{"formula": "ordered Ta₀.₅Nb₀.₅Co₂", "sg": "F4̄3m, cubic", "case": "substitutional nickel on the cobalt site, 1 in every 16 substituted", "xc": "PBEsol", "remark": "doubtful", "M_tot per cell [μ_B]": 0.561}
{"formula": "cobalt chloride (CoCl₂)", "case": "substitutional lithium on the cobalt site in a sheet, 8.33% Li doping", "xc": "PBEsol", "M_tot per cell [μ_B]": 34, "maximum local spin moment [μ_B]": 2.489}
{"formula": "LiH₂N", "sg": "C2, monoclinic", "case": "substitutional oxygen on the nitrogen site, 1 in every 8 substituted", "xc": "r2SCAN", "M_tot per cell [μ_B]": 0.958, "maximum local spin moment [μ_B]": 0.084}
{"formula": "wolframite-type zinc tungstate", "case": "substitutional vanadium on the tungsten site, 1 in every 4 substituted", "xc": "optB88-vdW", "M_tot per cell [μ_B]": 0.996, "maximum local spin moment [μ_B]": 0.152}
{"formula": "K2NaAlF6", "sg": "Fm-3m", "case": "neutral K vacancy, 40-atom cell", "xc": "PBEsol", "M_tot per cell [μ_B]": 0.977, "maximum local spin moment [μ_B]": 0.038}
{"formula": "ordered HfGe₀.₅Si₀.₅O₄", "sg": "I4̄m2, tetragonal", "case": "substitutional nitrogen on the oxygen site (next to 1 Si), 3.12% N doping", "xc": "PBEsol", "M_tot per cell [μ_B]": 1, "maximum local spin moment [μ_B]": 0.492}
{"formula": "NaAgCl₂", "sg": "P3m1, trigonal", "case": "substitutional cadmium on the sodium site (site 2 of 3), 11.1% Cd doping", "xc": "PBE", "remark": "doubtful: the moment doesn't fit the electron count, so bands are partly filled on this k-mesh", "M_tot per cell [μ_B]": 0.778, "maximum local spin moment [μ_B]": 0.190}
{"formula": "ZrTiO4", "sg": "I-4m2", "case": "neutral Zr vacancy, under -1% of biaxial strain in the (001) plane, 30-atom cell", "xc": "revTPSS", "M_tot per cell [μ_B]": 4, "maximum local spin moment [μ_B]": 0.904}
{"formula": "HfSnGe₂O₈", "sg": "I4̄, tetragonal", "case": "substitutional gallium on the germanium site (site 1 of 2), 1 in every 8 substituted", "xc": "PBE", "M_tot per cell [μ_B]": 1, "maximum local spin moment [μ_B]": 0.092}
{"formula": "ordered W₀.₇₅Mo₀.₂₅S₂", "sg": "P6̄m2, hexagonal", "case": "substitutional arsenic on the sulfur site (site 1 of 4), 1 in every 24 substituted", "xc": "rVV10", "remark": "doubtful", "M_tot per cell [μ_B]": 0.213, "maximum local spin moment [μ_B]": 0.025}
{"formula": "Mg4S2SeTe", "sg": "Imma", "case": "P substituting for S (site 1 of 2), 1 in 8", "xc": "revTPSS", "remark": "doubtful", "M_tot per cell [μ_B]": 0.195, "maximum local spin moment [μ_B]": 0.028}
{"formula": "ReFe3", "sg": "P63/mmc", "case": "Cr substituting for Re, 1 in 6", "xc": "PBE", "remark": "doubtful", "M_tot per cell [μ_B]": 2.405}
{"formula": "NaVO₂", "sg": "C2/m, monoclinic", "case": "neutral oxygen vacancy, in-plane biaxial strain of +1.5%, (001) orientation (parent hexagonal {0001}), 36-atom simulation cell", "xc": "WC", "remark": "not the ground state", "M_tot per cell [μ_B]": 18, "maximum local spin moment [μ_B]": 1.879}
{"formula": "In2AlGaTe4", "sg": "P3m1", "case": "Zn substituting for Al, 1 in 4", "xc": "rev-vdW-DF2", "remark": "doubtful: the moment doesn't fit the electron count, so bands are partly filled on this k-mesh", "M_tot per cell [μ_B]": 0.538, "maximum local spin moment [μ_B]": 0.028}
{"formula": "La4MgOS6", "sg": "P63mc", "case": "neutral Mg-on-La antisite (10-fold site), 24-atom cell", "xc": "HSE06", "remark": "doubtful", "M_tot per cell [μ_B]": 0.239, "maximum local spin moment [μ_B]": 0.023}
{"formula": "B20 cobalt monosilicide", "sg": "P2₁3, cubic", "case": "substitutional indium on the silicon site, 1 in every 16 substituted", "xc": "PBEsol", "remark": "doubtful", "M_tot per cell [μ_B]": 0.287, "maximum local spin moment [μ_B]": 0.027}